First-principles data

HSE06 at r²SCAN's lattice predicts that a defect pair of hydrogen at an interstitial site and a substitutional fluorine impurity at the oxygen site in orthorhombic HfO2 (hafnium dioxide) (Pca2_1, no. 29) (charge 0, at a 3-fold site of O, C1 symmetry, local vibrational mode: the 2nd highest of 3) has a harmonic wavenumber of 1256 cm-1.

r²SCAN+rVV10 gives the band of the rock of CH3 bonded to N (the lower in wavenumber of 2 such; 4 modes per cell) at the reacting site after the step O-H* + Hf(NEtMe)4 → O-Hf(NEtMe)3* + HNEtMe on a-SiO2 with 4.1 surface OH sites per nm² (A_cell = 1.5 nm²) (remark: such values missed their lab check in r2SCAN+rVV10; one small patch, and a learned potential made the glass; the product may have lower forms) a harmonic wavenumber (intensity-weighted mean) of 1124 cm-1 and a harmonic wavenumber with D in place of H of 971 cm-1.

DFT (r2SCAN) predicts that interstitial H in 4H-SiC (P63mc) (4H polytype, charge +1, Cs symmetry, local vibrational mode: the highest of 3, mainly a stretch of C-H) has a harmonic wavenumber of 2770 cm-1, a harmonic wavenumber (D in place of the defect's H) of 2039 cm-1 and a harmonic wavenumber (¹³C in place of ¹²C at a C 1.11 Å from the defect's H) of 2762 cm-1.

r²SCAN+rVV10 gives the band of the bend of SiH bonded to three Si (8 modes per cell) at the reacting site before the step Si-H* + SiCl4 → Si-SiCl3* + HCl on Si(100)-(2×1), with one H on each dimer atom (1.2 nm² cell) a harmonic wavenumber (intensity-weighted mean) of 616 cm-1 and a harmonic wavenumber with D in place of H of 456 cm-1.